Within RPBE on rescaled r2SCAN geometries, a freestanding 1.24 nm thick membrane with (111) surface orientation, made of TiSi2 (Fddd, No. 70) (cell setting a shortest and c longest, 20 layers thick, Si termination top and bottom with the cut 0.28 Å above the next Si layer, ordered adsorbed F at 4.4 nm⁻² on the top side only) (remark: not checked against measurements; for the clean film: partly reconstructed from the ideal cut) is found to have a fluorine adsorption energy ΔE_ads per adatom (referenced to ½ F2, negative if favorable, without zero-point correction) of -3.70 eV.